r²SCAN+rVV10 gives the coincidence interface of Al(111) with Al-terminated α-Al2O3(0001) (surface cell ratio 3:1, misorientation 30°, ε1 = 2.8% and ε2 = 2.8% in Al2O3) (remark: the same calculation in r2SCAN missed its lab check; an idealized interface) a thermodynamic work of adhesion of 1.21 J m-2 and a work of separation, with each side retaining its own interfacial atoms of 1.84 J m-2.
LDA on r²SCAN+rVV10 geometries predicts that Sc in place of Al paired with a vacancy of N at the 180° domain wall on (21-30) in wurtzite AlN (an IDB* with a kink every 2½ cells, whose step moves those kinks, charge +1, defect at (0.333, 0.667, 0) and (0.667, 0.333, 0) of the non-polar parent's cell, one defect per 82 Å² of wall) (remark: not checked against measurements; uncorrected for its images' field, which can attract the wall) has an energy barrier for the domain wall to step through the defect in the easier direction of 0.192 eV, a harder-direction activation barrier for a domain-wall step across the defect of 0.195 eV, an Ea for domain-wall motion past the defect (overall, easy direction) of 1.364 eV and an overall energy barrier for the domain wall to pass the defect, harder direction of 1.368 eV.
r²SCAN gives an O atom (bonded to 3 Ga; 2.89 Å from the defect) at interstitial H (charge -1; as H on metal; nearest metals Ga at 1.6 Å, Ga at 2.1 Å, Ga at 3.0 Å, Ga at 3.1 Å and Zn at 3.3 Å) in amorphous Ga-Zn mixed oxide with a molar Ga-to-Zn ratio of 5:1 (remark: such values missed their lab check; a learned potential made the glass; usually not the lowest form at this charge; includes a lasting rearrangement of the glass) a C_Q (e²qQ/h) of ¹⁷O of 5.02 MHz and an EFG asymmetry parameter η of 0.32.
r²SCAN+rVV10 predicts that the reaction benzotriazole → C6H5N3* (with its ring open) on bare Cu(111) (0.88 nm² cell) (remark: this method missed its lab check on barriers) has a transition-state energy relative to the adsorbed state of 1.10 eV and an ETS relative to the separated reactants of -0.01 eV.
RPBE//rev-vdW-DF2 predicts that NH3 adlayer on the Al-terminated θ-CuAl2(001) surface (lateral cell area: 1.46 nm²) (remark: not checked against measurements; at best metastable in rev-vdW-DF2; the program warned about an electronic state) has an average adsorption energy per adsorbate at a coverage of 6.8 nm⁻² (negative if bound) of -0.11 eV.
HSE predicts that Ga_Se in free-standing monolayer 2H-WSe2 (remark: such sites, shapes and spins missed their lab check) has a nearest-neighbour Ga–W distance in charge state -1 of 2.49 Å, a net atomic charge of Ga from Bader analysis, charge state -1 of 0.24 e, an overall spin moment when the charge is -2 of 1 μB, a nearest-neighbour Ga–W distance in charge state -2 of 2.61 Å and a net atomic charge of Ga from Bader analysis, charge state -2 of 0.10 e.
RPBE//rev-vdW-DF2 gives the reaction AlH3(N(CH3)3)* → AlH2(N(CH3)3)* + H* on Al-terminated RuAl(100) precovered with 22.3 Ru per nm² (lateral cell area: 1.07 nm²) (remark: a bond is so stretched that an adsorbate may be little more than its pieces; the program warned about an electronic state; a pose with a barely broken bond is lower; an adsorbed state may be short-lived; it may split as it lands; the layer is metastable) a forward barrier Ea,fwd, referenced to the adsorbed reactant of 0.16 eV.
GGA-PBEsol predicts that Sr-Ge co-doped wurtzite AlN with 4.17% Sr and 4.17% Ge on the cation sites (σ = 0, single SQS configuration, Al44Sr2Ge2N48) (remark: not checked against measurements) has a lattice parameter a of 3.147 Å and a unit-cell edge c of 5.038 Å.
r²SCAN gives an As dopant on a Zr site (AsZr) in zircon-type ZrSiO4 a number of unpaired electrons in the +1 charge state of 0.0, a number of unpaired electrons in the 0 charge state of 1 and a number of unpaired electrons in the -1 charge state of 0.0.
r²SCAN gives an O atom (bonded to 1 In, 1 Ga and 1 Zn; 3.03 Å from the defect) at an O vacancy (charge 0; the missing O was bonded to 2 In, 1 Ga and 1 Zn; nearest metals In at 2.1 Å, Zn at 2.2 Å, In at 2.3 Å, Ga at 2.4 Å and Zn at 3.3 Å) in InGaZnO4 (amorphous) (remark: not checked against measurements; a learned potential made the glass; with the core hole its sign may differ) an initial-state O 1s core-level binding energy shift relative to the O average in the defect-free film of -0.41 eV and a ΔEB(O 1s, initial state) with respect to the same site in the defect-free cell of 0.26 eV.
r²SCAN+rVV10 predicts that a freestanding (011)-oriented antipolar Pbca Hf0.5Zr0.5O2 thin film with a thickness of 3 cation layers (indices based on a 10.0 × 5.2 × 5.1 Å unit cell, layered Hf/Zr ordering, bare surfaces) (remark: not checked against measurements; the film left that phase as it relaxed, and what it became depends on the search) has an interplanar spacing of cation planes 1 and 2, indexed from the surface with the higher vacuum energy level of 1.476 Å and an interplanar spacing of cation planes 2 and 3, indexed from the surface with the higher vacuum energy level of 1.800 Å.
r²SCAN predicts that an O atom (bonded to 2 In and 2 Zn; 2.88 Å from the defect) at an O vacancy holding one H (charge +1; as H on metal; the missing O was bonded to 2 In and 2 Zn; nearest metals Zn at 1.8 Å, In at 2.2 Å, In at 2.4 Å, Zn at 2.6 Å and Zn at 3.0 Å) in amorphous In-Zn mixed oxide with a molar In-to-Zn ratio of 1:3 (remark: not checked against measurements; a learned potential made the glass; without the cell's charged background, about 0.2 eV higher per unit of positive charge; with the core hole its sign may differ) has an initial-state O 1s core-level binding energy shift relative to the O average in the defect-free film of 0.14 eV and a ΔEB(O 1s, initial state) with respect to the same site in the defect-free cell of 0.05 eV.
r²SCAN predicts that an O atom (bonded to 3 In and 1 Zn; 3.32 Å from the defect) at an O vacancy holding one H (charge +1; as H on metal; the missing O was bonded to 1 In and 3 Zn; nearest metals Zn at 1.9 Å, Zn at 2.0 Å, Zn at 2.2 Å, In at 2.4 Å and Zn at 3.0 Å) in amorphous In-Zn mixed oxide with a molar In-to-Zn ratio of 1:1 (remark: such values missed their lab check; a learned potential made the glass) has a C_Q (e²qQ/h) of ¹⁷O of -1.98 MHz and an EFG asymmetry parameter η of 0.81.
HSE predicts that an interstitial Ni atom (Ni_i) in ScAl7N8 in Cm (chemically ordered alloy) (remark: a lower state may be missing; this method missed its lab check) has a maximum stable charge state of 2 e.
transition-state theory on r²SCAN+rVV10 predicts that HfCl4 adsorbed on a full inhibitor layer of bis(dimethylamino)dimethylsilane (bound by SiMe2(NMe2)2 + H* → SiC4H12N* + C2H7N; 2.3 per nm²), less one molecule per cell, on hydroxylated monoclinic ZrO2(-111), with 4.5 bridging OH per nm² (1.33 nm² cell) (remark: not checked against measurements; with estimated vibrations) has an Arrhenius Ea for molecular desorption at 250 °C of 3.18 eV, a log10 of the prefactor of molecular desorption in s⁻¹ at 250 °C of 17.3, a log10 of the molecular desorption rate constant in s⁻¹ at 150 °C of -20.6, a log10 of the molecular desorption rate constant in s⁻¹ at 250 °C of -13.3 and a log10 of the molecular desorption rate constant in s⁻¹ at 350 °C of -8.4.
GGA-PBEsol predicts that the band of the Ge-Cl stretch of Cl bonded to Ge (one mode per cell) at the reacting site before the step H* + Cl* → HCl(g) (at the two atoms of one dimer (Si-H and Ge-Cl)) on otherwise pristine 2×1-reconstructed silicon (001) surface (A_cell = 2.4 nm²) has a mean bond distance of the stretching bonds of 2.191 Å.
PBEsol + dilute-defect thermodynamics predicts that Ni2Al3 in P-3m1 (Ni excess of 0.2 at.%) (remark: the same calculation in r2SCAN missed its lab check on diffusion in compounds) has an effective activation energy for Al-vacancy-mediated diffusion in the basal plane at 300 °C (formation + migration) of 3.18 eV, an effective activation energy for Ni-vacancy-mediated diffusion in the basal plane at 300 °C (formation + migration) of 3.64 eV and an effective activation energy for Ni interstitial-mediated diffusion in the basal plane at 300 °C (formation + migration) of 2.48 eV.
PBEsol + harmonic transition-state theory on rescaled r²SCAN geometries and vibrations predicts that F migration by the interstitial mechanism in TiSi2 in Fddd (with a the shortest axis and c the longest, in the fastest direction, along [100], under 1 bar each of HF and H2, as if the solution stayed dilute and no compound formed) (remark: not checked against measurements) has a base-10 logarithm of the permeability in atoms per meter per second at 100 °C of -24.8, a base-10 logarithm of the permeability in atoms per meter per second at 400 °C of -5.9 and a base-10 logarithm of the permeability in atoms per meter per second at 800 °C of 3.1.
r²SCAN on r²SCAN+rVV10 geometries predicts that the reaction Si-CH3 + HCl → Si-Cl + CH4 of one molecule with one Si-CH3 bond in organosilicate glass (SiCOH) with one methyl group to three Si (modelled as Si30C10O55H30) (at one 1.83 Å bond picked as typical, with the attacked Si bonded to 3 O and 1 C, and the leaving C to 3 H and 1 Si at angles of 110°, 110° and 112° to the bond) (remark: not checked against measurements; the glass is a bond-switching model) has a reactant complex energy with respect to the isolated molecule and the empty glass of 0.14 eV.
RPBE predicts that a Si dangling bond (backed by two N and one O) near the interface of SiO2 on Si3N4 (0.7 Å into the amorphous Si3N4 from interface 2, total charge 0, reaction: Si-H → bare Si + H on a nearby anion) (remark: one path at one site in one model; not checked against measurements) has a reaction energy of 0.37 eV.
ωB97M-V/SMD//B3LYP-D4 gives the aqueous cleavage of the Ti-N bond of Ti(OOH)(OH)2-NHTi(OH)3 (a cluster model of titanium nitride in peroxide) by HO2⁻ (keeping its O-O bond) (3 additional explicit waters, etchant concentration 1 mol/L, via initial coordination of the entering group to the metal) (remark: this method missed its lab check; no saddle was found, so a constrained structure stands in for it; includes the metal's uptake of water; the metal may hold too few waters; forms with a further bridge, which can be much lower, were left out) a G(TS1) − G(separated reactants) for Ti–O formation at 25 °C of -34.3 kJ/mol.
CCSD(T)//ωB97X-D3(BJ) predicts that the gas-phase dissociation Mo(O)MeCl → Mo(O)Me + Cl (remark: not checked against measurements; some of this molecule's thresholds have a large triples correction) has a bond dissociation energy (BDE) at 0 K of 4.65 eV.
transition-state theory on optB88-vdW//r²SCAN+rVV10 gives tetrakis(dimethylamido)hafnium adsorbed on a full inhibitor layer of CF3COOH (bound by CF3COOH + OH* → C2O2F3* + H2O; 4.2 per nm²), less one molecule per cell, on amorphous HfO2 with 6.7 OH per nm² (1.19 nm² cell) (remark: not checked against measurements; one patch of a glass that a learned potential made; with estimated vibrations) an Arrhenius Ea for molecular desorption at 250 °C of 1.08 eV, a log10 of the molecular desorption rate constant in s⁻¹ at 150 °C of 6.2, a log10 of the molecular desorption rate constant in s⁻¹ at 250 °C of 8.7 and a log10 of the molecular desorption rate constant in s⁻¹ at 350 °C of 10.4.
r²SCAN predicts that Sr2Pb3 in P4/mbm (r²SCAN geometry) has a (ρ₀λ)_a, constant mean free path of 21.2 ×10⁻¹⁶ Ω m², a ρ₀λ product along c (constant mean free path approximation) of 22.7 ×10⁻¹⁶ Ω m² and a constant-mean-free-path ρλ (harmonic mean over the three principal axes) of 21.7 ×10⁻¹⁶ Ω m².
RPBE//r²SCAN+rVV10 predicts that the reaction Si3H8(g) → Si2H5* + SiH3* (dissociative adsorption) at the two atoms of one dimer (bare Ge and bare Ge) on otherwise H-covered Ge(001)-2×1 (2.56 nm² cell) (remark: r2SCAN+rVV10 missed its lab check on barriers; one fragment hasn't reached its own site) has a forward reaction barrier from the adsorbed state of 0.82 eV, an ETS relative to separated reactants of 0.99 eV and an effective energy barrier (largest climb from any state to any later state on the path) of 0.99 eV.
BEEF-vdW on rescaled rev-vdW-DF2 geometries gives substitutional O at the Si site 5.0 Å below the Si/Ti-terminated TiSi(210) surface (axes b < c < a) (remark: the same calculation in rev-vdW-DF2 missed its lab check on pure metals) a substitution energy of O for Si (O referenced to gas-phase H2O minus H2, Si to solid Si) of 0.76 eV.
r²SCAN gives the (11-26) TB in TaN (WC structure) (remark: not checked against measurements) a grain boundary energy of 2.703 J m-2 and an excess volume per area, ΔV/A of 0.42 Å.
LAK + defect scattering theory gives off-center O_Mo in Mo3Al in Pm-3n (remark: not checked against measurements; another form has nearly the same energy) a specific residual resistivity (dilute limit) of 46.0 μΩ cm per at.%.
r²SCAN+rVV10 predicts that a single Nb adatom on one layer of pseudomorphic Nb on Mo(110) (remark: not checked against measurements; the added element's arrangement is assumed) has a lowest hopping diffusion barrier of 0.257 eV.
PBE0-D3(BJ)//ωB97X-D3(BJ) predicts that gaseous HfCpF (name: (cyclopentadienyl)fluorohafnium) has an electronic energy of the triplet state with respect to the singlet state of 0.04 eV.
HSE06-D3(BJ)//r²SCAN+rVV10 predicts that the reaction O-[C3H9Si]* + MoO2Cl2 → O-MoOCl2(O[C3H9Si])* at a full inhibitor layer of (dimethylamino)trimethylsilane (bound by SiMe3(NMe2) + H* → SiC3H9* + C2H7N; 3.9 per nm²), less one molecule per cell, on amorphous Ta2O5 with 4.7 OH/nm² (slab cell with a surface area of 1.27 nm²) (remark: not checked against measurements; one patch of a glass that a learned potential made; the slab has a lower form) has an ETS relative to the separated reactants of 1.21 eV, a transition-state energy relative to the adsorbed state of 2.11 eV and an adsorbed-product state energy with respect to the isolated reactants of -0.48 eV.
r²SCAN-D4//PBE0-D3(BJ) predicts that the gas-phase reaction CH3CH2CH2CH3 → CH3CH2CH2 + CH3 (remark: not checked against measurements) has an enthalpy of reaction at 298 K of 336.7 kJ/mol.